Computed values

Crystal  Symmetry  Case  Theory  Remark  Result
hexagonal AgIn  P-6m2  +2% biaxial strain in the (11-20) plane, other dimensions held  GGA-PBE  -  density of states within about 0.2 eV of the Fermi level 0.322 states/eV per atom; mean Fermi velocity 11.18 10⁵ m/s; mean in-plane stress, positive in tension 2.187 GPa
2H-Ag  -  -1.5% biaxial strain in the (11-20) plane  SCC-DFTB (tight binding)  -  density of states within about 0.2 eV of the Fermi level 0.351 states/eV per atom; mean Fermi velocity 11.03 10⁵ m/s; energy relative to the unstrained cell 2.437 meV/atom; mean in-plane stress, positive in tension -1.207 GPa
trigonal C3Si2Sn3  P3m1  -  GGA-PBEsol  -  density of states within about 0.2 eV of the Fermi level 0.216 states/eV per atom
hexagonal GeSi  P6_3/mmc  -  LDA  doubtful  density of states within about 0.2 eV of the Fermi level 0.335 states/eV per atom